Within r2SCAN+rVV10, CeGeI₆ [No. 12] is found to have a calculated energy band gap of an isolated layer of 0.71 eV, a calculated monolayer direct band gap of 0.71 eV and a calculated monolayer band gap with spin-orbit coupling of 0.62 eV.
Within r2SCAN+rVV10, Pb₂Bi₂Se₂S₃ [No. 164] is found to have an E_exf per unit area of 18.4 meV Å⁻², an E_exf of 30 meV per atom and a depth of the monolayer valence band maximum below the vacuum level of 6.02 eV.
Sc on W's site in ScWN3 [P21/m] was studied in DD-RSH-CAM, where its trap level Et − Ev (+3/+2) equals 0.77 eV, its trap depth Ec − Et (+3/+2) equals 2.13 eV, its trap level Et − Ev (+2/+1) equals 1.52 eV, its trap depth Ec − Et (+2/+1) equals 1.38 eV, its trap level Et − Ev (+1/-1) equals 1.91 eV and its trap depth Ec − Et (+1/-1) equals 0.99 eV.
Within r2SCAN+rVV10 with HSE06 band edges, sulfur incorporated on the oxygen sublattice (S_{O}) in lead hydroxychloride [No. 12] is found to have an unpaired-electron count n_unp at a net charge of +2 of 0.00, an unpaired-electron count n_unp at a net charge of +1 of 1, an unpaired-electron count n_unp at a net charge of 0 of 0.00 and an unpaired-electron count n_unp at a net charge of -2 of 0.00.
Within r2SCAN+rVV10 with HSE06 band edges, F on Te's site in AgIn3P2Te2 [P-4m2] (remark: further charges may be stable) is found to have a trap level Et − Ev (+1/-1) of 0.67 eV and a trap depth Ec − Et (+1/-1) of 0.06 eV.
Within r2SCAN+rVV10 with HSE06 band edges, S vacancy in MgPSeS2 [C2/m] is found to have an emission linewidth at room temperature for hole capture by the -1 charge state of 0.54 eV.
A self-trapped hole in Ca3(BO3)2 [R-3c] was studied in r²SCAN, where its stabilisation energy of the self-trapped state equals 0.70 eV, its level energy relative to the VBM (E − E_VBM) equals 2.14 eV and its energy cost of the lattice distortion equals 1.44 eV.
Within HSE, the (001) facet of Li₅NbO₅ [No. 12] (terminated by a half layer of Li, with Li and O beneath, from the bulk band edges) is found to have an ionisation energy of 5.17 eV.